First-principles data

Formula & Case & Theory & Remark & Result \\
\hline
aminated (001) surface of monoclinic HfO2 with 3.8 bridging NH2 and 3.8 bridging OH groups per nm² & surface O atom (bonded to H and 2 Hf; donating an H bond to O; 0.9 Å below the surface's top heavy atom; one of 4 alike) & HSE06 ΔSCF on r2SCAN+rVV10 geometries & its lab check passed, but had no case like this; the surface is metastable, as it has a lower form & O 1s XPS binding energy on the vacuum scale with single-line experimental calibration 535.72 eV; O 1s BE shift from the substrate signal 1.02 eV \\
SiO2(101) (α-cristobalite, single SiOH: 4.9 nm⁻²) & surface O atom (bonded to H and Si, and to Al of the adsorbate; donating an H bond to O; 0.2 Å below the adsorbate-free surface's top heavy atom) beside intact adsorbed Al2Me6, coverage 0.61 per nm² & PBEsol ΔSCF on r2SCAN+rVV10 geometries & its lab check passed, but had no case like this; partly dissociated, with a bond stretched by over 18% & O 1s core ionization energy (relative to the vacuum level of the surface with no adsorbate, calibrated using one experimental peak) 539.34 eV; O 1s BE shift from the substrate signal 1.40 eV \\
Ru(0001) with 1 ML of H in fcc sites & O atom (in C2H2F3O2; bonded to H and C) of reacted CF3COOH (turned into C2H2F3O2 (with H from the slab, on Ru)), coverage 0.99 per nm² & RPBE ΔSCF on r2SCAN+rVV10 geometries & its lab check passed, but had no case like this; other products may be lower & Fermi-referenced O 1s XPS binding energy calibrated to a single measured peak 533.05 eV \\
hydroxylated α-Al2O3(0001), with 15.3 bridging OH per nm² & surface O atom (bonded to 2 Al, and to Hf of the adsorbate; level with the adsorbate-free surface's top heavy atom; one of 2 alike) beside the adsorbed product of the step O-H* + O-Hf(NEtMe)3* → (O)2Hf(NEtMe)2* + HNEtMe (earlier: Hf(NEtMe)4 binds at O-H and loses NEtMe as HNEtMe), coverage 0.73 per nm² & r2SCAN ΔSCF on r2SCAN+rVV10 geometries & its lab check passed, but had no case like this; the product may have lower forms & O 1s core ionization energy (relative to the vacuum level of the surface with no adsorbate, calibrated using one experimental peak) 534.10 eV; O 1s BE shift from the substrate signal -0.14 eV; initial-state contribution to the O 1s core-level shift relative to the substrate peak 0.01 eV; final-state relaxation term in BE(O 1s) − BE(substrate O 1s) -0.15 eV \\
hydroxylated anatase TiO2(001) surface (4.7 terminal OH/nm²) & surface O atom (bonded to 2 Ti, and to Ti of the adsorbate; 1.2 Å below the adsorbate-free surface's top heavy atom) beside the adsorbed product of the step O-H* + O-Ti(NMe2)3* → (O)2Ti(NMe2)2* + HNMe2 (earlier: Ti(NMe2)4 binds at O-H and loses NMe2 as HNMe2), coverage 0.78 per nm² & PBEsol ΔSCF on r2SCAN+rVV10 geometries & its lab check passed, but had no case like this; the real surface's full reconstruction is left out; the product may have lower forms & O 1s core ionization energy (relative to the vacuum level of the surface with no adsorbate, calibrated using one experimental peak) 535.07 eV; O 1s BE shift from the substrate signal -0.62 eV \\